RbBrF₆(11-20) slab in R-3m, 7.8 Å thick film by hybrid DFT (HSE06) → ⟨dNN⟩ 1.985 Å, vertical distance between the film's topmost and bottommost nuclei 6.809 Å, shortest interatomic distance 1.801 Å
NiAuSnSb in P3m1, (11-20) surface, 8.2 Å film by DFT (PBEsol) → WF 4.67 eV
WC-type TaN(11-20) slab, 8.8 Å thick film by DFT-LDA → average DOS within approximately ±0.2 eV of the Fermi level 0.522 states/eV per atom
HfRuRhIn in F-43m, neutral Ru_Hf center, 32-atom host supercell by DFT (PBEsol) (remark: doubtful: the average over energy may be far from the value at the Fermi level itself, and can even change the other way) → average DOS within approximately ±0.4 eV of the Fermi level 0.419 states/eV per atom
Au₃Cu₇(100) slab in C2/m, 6.6 Å thick film by DFT (r2SCAN) → calculated band gap 0.00 eV
MnCu₂Zn₆ in C2/m by PBEsol+DMFT (remark: not the ground state) → highest long-lived on-site d-electron moment in the paramagnetic (PM) phase 3.079 Bohr magnetons, maximum short-time (τ = 0) d-shell moment 3.272 Bohr magnetons
In₃Te₂(11-20) slab in R-3m, 6.5 Å thick film by HISS (remark: doubtful) → WF 4.34 eV
TaW2Mo3C3 in Cm by DFT (r2SCAN) → average DOS within approximately ±0.4 eV of the Fermi level 0.436 states/eV per atom
Y₄InSe₃ in I4/mmm by PET-OMat-S (machine-learned potential) → shear modulus (VRH average) 34.03 GPa, VRH-averaged elastic modulus E 86.86 GPa, single-crystal elastic constant C11 152.9 GPa, single-crystal elastic constant C12 21.69 GPa, single-crystal elastic constant C13 19.20 GPa, single-crystal elastic constant C33 156.0 GPa
ZnNbF₆(11-20) slab in P312, 12.5 Å thick film by hybrid DFT (HSE06) → WF 5.28 eV
Al2BPAs2 in P3m1, (11-20) surface, 5.6 Å film by DFT (PBEsol) → VBM depth below vacuum 4.76 eV
TmNi₂P₂(100) slab in I4/mmm, 3.8 Å thick film by DFT (r2SCAN) → surface formation energy 1.50 J m⁻²